{"formula": "a-Si₇₄N₆H₂₀ (density 2.265 g/cm³)", "xc": "r²SCAN+rVV10", "remark": "a learned potential made the glass; this method failed its lab check; its conductivities tend to be low", "Allen–Feldman κ at 100 K [W m-1 K-1]": 0.377, "Allen–Feldman κ at 150 K [W m-1 K-1]": 0.492, "Allen–Feldman κ at 200 K [W m-1 K-1]": 0.560, "Allen–Feldman κ at 250 K [W m-1 K-1]": 0.601, "Allen–Feldman κ at 400 K [W m-1 K-1]": 0.657, "Allen–Feldman κ at 500 K [W m-1 K-1]": 0.672}
{"formula": "amorphous 61.3Al₂O₃·30.6ZrO₂·8.1TiO₂", "xc": "r²SCAN+rVV10", "remark": "a learned potential made the glass; this method failed its lab check; its conductivities tend to be low", "Allen–Feldman κ at 100 K [W m-1 K-1]": 0.507, "Allen–Feldman κ at 150 K [W m-1 K-1]": 0.790, "Allen–Feldman κ at 200 K [W m-1 K-1]": 1.01, "Allen–Feldman κ at 250 K [W m-1 K-1]": 1.17, "Allen–Feldman κ at 400 K [W m-1 K-1]": 1.45, "Allen–Feldman κ at 500 K [W m-1 K-1]": 1.54}
{"formula": "a-Sb₃₁Se₆₉", "xc": "r²SCAN+rVV10", "remark": "a learned potential made the glass; this method failed its lab check; its conductivities tend to be low", "Allen–Feldman κ at 600 K [W m-1 K-1]": 0.161}
{"formula": "amorphous 43.9La₂O₃·56.1TiO₂", "xc": "r²SCAN+rVV10", "remark": "a learned potential made the glass; this method failed its lab check; its conductivities tend to be low", "Allen–Feldman κ at 100 K [W m-1 K-1]": 0.409, "Allen–Feldman κ at 150 K [W m-1 K-1]": 0.555, "Allen–Feldman κ at 200 K [W m-1 K-1]": 0.657, "Allen–Feldman κ at 250 K [W m-1 K-1]": 0.728, "Allen–Feldman κ at 400 K [W m-1 K-1]": 0.839, "Allen–Feldman κ at 500 K [W m-1 K-1]": 0.873}
{"formula": "amorphous 37B₂O₃·42.5SiO₂·20.5TiO₂", "xc": "r²SCAN+rVV10", "remark": "a learned potential made the glass; this method failed its lab check; its conductivities tend to be low", "Allen–Feldman κ at 100 K [W m-1 K-1]": 0.338, "Allen–Feldman κ at 150 K [W m-1 K-1]": 0.453, "Allen–Feldman κ at 200 K [W m-1 K-1]": 0.538, "Allen–Feldman κ at 250 K [W m-1 K-1]": 0.604, "Allen–Feldman κ at 400 K [W m-1 K-1]": 0.737, "Allen–Feldman κ at 500 K [W m-1 K-1]": 0.794}
{"formula": "amorphous 71.8SiO₂·17.6Al₂O₃·10.6GeO₂", "xc": "r²SCAN+rVV10", "remark": "a learned potential made the glass; this method failed its lab check; its conductivities tend to be low", "Allen–Feldman κ at 100 K [W m-1 K-1]": 0.433, "Allen–Feldman κ at 150 K [W m-1 K-1]": 0.607, "Allen–Feldman κ at 200 K [W m-1 K-1]": 0.727, "Allen–Feldman κ at 250 K [W m-1 K-1]": 0.814, "Allen–Feldman κ at 400 K [W m-1 K-1]": 0.967, "Allen–Feldman κ at 500 K [W m-1 K-1]": 1.02}
{"formula": "amorphous Sn79In21 oxide", "xc": "r²SCAN+rVV10", "remark": "a learned potential made the glass; this method failed its lab check; its conductivities tend to be low", "Allen–Feldman κ at 600 K [W m-1 K-1]": 0.930}
{"formula": "a-Ag₂₄Se₇₆", "xc": "r²SCAN+rVV10", "remark": "a learned potential made the glass; this method failed its lab check; its conductivities tend to be low", "Allen–Feldman κ at 600 K [W m-1 K-1]": 0.190}
{"formula": "amorphous Si58C19H16O7 at 2.292 g/cm³", "xc": "r²SCAN+rVV10", "remark": "a learned potential made the glass; this method failed its lab check; its conductivities tend to be low", "Allen–Feldman κ at 100 K [W m-1 K-1]": 0.339, "Allen–Feldman κ at 150 K [W m-1 K-1]": 0.478, "Allen–Feldman κ at 200 K [W m-1 K-1]": 0.567, "Allen–Feldman κ at 250 K [W m-1 K-1]": 0.625, "Allen–Feldman κ at 400 K [W m-1 K-1]": 0.712, "Allen–Feldman κ at 500 K [W m-1 K-1]": 0.738}
{"formula": "amorphous In67Ga17Al16 oxide", "xc": "r²SCAN+rVV10", "remark": "a learned potential made the glass; this method failed its lab check; its conductivities tend to be low", "Allen–Feldman κ at 100 K [W m-1 K-1]": 0.415, "Allen–Feldman κ at 150 K [W m-1 K-1]": 0.555, "Allen–Feldman κ at 200 K [W m-1 K-1]": 0.653, "Allen–Feldman κ at 250 K [W m-1 K-1]": 0.722, "Allen–Feldman κ at 400 K [W m-1 K-1]": 0.828, "Allen–Feldman κ at 500 K [W m-1 K-1]": 0.859}
{"formula": "amorphous 60.1ZnO·23.1In₂O₃·16.8Ga₂O₃", "xc": "r²SCAN+rVV10", "remark": "a learned potential made the glass; this method failed its lab check; its conductivities tend to be low", "Allen–Feldman κ at 100 K [W m-1 K-1]": 0.456, "Allen–Feldman κ at 150 K [W m-1 K-1]": 0.590, "Allen–Feldman κ at 200 K [W m-1 K-1]": 0.679, "Allen–Feldman κ at 250 K [W m-1 K-1]": 0.739, "Allen–Feldman κ at 400 K [W m-1 K-1]": 0.829, "Allen–Feldman κ at 500 K [W m-1 K-1]": 0.856}
{"formula": "amorphous 50ZrO₂·33TiO₂·17WO₃", "xc": "r²SCAN+rVV10", "remark": "a learned potential made the glass; this method failed its lab check; its conductivities tend to be low", "Allen–Feldman κ at 100 K [W m-1 K-1]": 0.446, "Allen–Feldman κ at 150 K [W m-1 K-1]": 0.634, "Allen–Feldman κ at 200 K [W m-1 K-1]": 0.770, "Allen–Feldman κ at 250 K [W m-1 K-1]": 0.869, "Allen–Feldman κ at 400 K [W m-1 K-1]": 1.03, "Allen–Feldman κ at 500 K [W m-1 K-1]": 1.08}